DFT results

single Co adatom on Cu(100) with 0.25 ML Pt substituted into the top layer by r²SCAN+rVV10 (remark: the added element's arrangement is assumed) -> shortest distance to an Cu atom at the most stable adsorption site 2.41 Å, perpendicular height over the clean surface's highest atom, in the most favorable site 1.61 Å, Bader charge q in the most favorable site 0.29 e, abs(m_s) of the adatom from Hirshfeld partitioning, lowest-energy adsorption site 2.18 Bohr magnetons
the gas-phase protolysis TiF4 + CH3CH2OH → Ti(CH3CH2O)F3 + HF by ωB97X-D3(BJ) -> Ti–F interatomic distance for the bond that reacts in the first reactant 1.74 Å, Mayer bond order (MBO) of the reactive Ti–F bond in the first reactant 0.98, Ti Hirshfeld charge (first reactant) 0.84 e, bond distance d(H–O) (reactant 2, reacting bond) 0.96 Å, Mayer bond order (MBO) of the reactive H–O bond in the second reactant 0.98
pre-reactive complex for the protonolysis reaction Ga(CH₃)(OH)₂ + H₂O → Ga(OH)₃ + CH₄ in the gas phase, singlet by PBE0-D3(BJ)//ωB97X-D3(BJ) (remark: not checked against measurements) -> ΔH(298 K) relative to separated reactants -48.8 kJ/mol
4H-SiC (space group P6₃mc), C_{Si}–Cl_{C}, on the hexagonal site of C and the quasi-cubic site of Si, net spin 0 μB at charge +1 and 1 μB at charge 0 by DD-r²SCAN (remark: such values missed their lab check) -> classical (Franck-Condon) emission energy for radiative electron capture at charge +1 0.15 eV, vertical excitation energy from the defect level to the CBM, initial charge state 0 1.57 eV, vertical transition energy for radiative hole capture, initial charge state 0 1.93 eV, vertical photoionisation energy for hole release from charge state +1 3.36 eV
non-crystalline In–Ga–Zn oxide with [In]:[Ga]:[Zn] = 3:2:1, O atom (bonded to 2 In, 1 Ga and 1 Zn; 3.69 Å from the defect) at interstitial H (charge +1; as a hydroxyl; nearest metals Zn at 2.3 Å, Ga at 2.4 Å, In at 2.6 Å, Ga at 3.0 Å and In at 3.0 Å) by HSE06 on r²SCAN geometries (remark: such values missed their lab check; a learned potential made the glass) -> NQCC C_Q for ¹⁷O -2.63 MHz
non-crystalline In–Ga–Zn oxide with [In]:[Ga]:[Zn] = 1:2:1, Ga atom (with a share of the trapped electrons; neighbours O at 1.89, 1.97 and 2.02 Å; H at 2.05 Å; nearest metal Ga at 2.40 Å; 1.69 Å from the defect) at an O vacancy holding one H (charge -1; as H on metal; the missing O was bonded to 1 In and 2 Ga; nearest metals Ga at 1.7 Å, Ga at 2.1 Å, Ga at 2.5 Å, In at 3.2 Å and In at 3.4 Å) by LAK on r²SCAN geometries (remark: such values missed their lab check; a learned potential made the glass; metals trap two of the electrons, and in HSE06 such forms are almost never as stable as charge +1; includes a lasting rearrangement of the glass) -> NQCC C_Q for Ga-71 -34.1 MHz, quadrupolar asymmetry parameter η_Q 0.26
zinc-blende InP (space group F4̄3m), In_{P}, net spin 1 μB at charge -1 and 0 μB at charge -2 by HISS + one-dimensional multiphonon theory with HSE06 coupling (remark: depends on where the coupling is taken; such values missed their lab check badly, and real capture can be far faster) -> electron-capture cross section of the -1 charge state at 300 K, direct multiphonon process 2e-18 cm²
bare Si₀.₇₅Ge₀.₂₅(001)-2×1, gain peak (mostly the Si-H stretch of SiH bonded to three Si) in the infrared difference spectrum (after less before, reacting groups only, field normal to the surface, 20 cm-1 line width) of the step AsH3(g) → AsH2* + H* (at the two atoms of one dimer (bare Si and bare Si)), 2.4 nm² cell by r²SCAN+rVV10 (remark: the product may have lower forms) -> harmonic vibrational frequency 2160 1/cm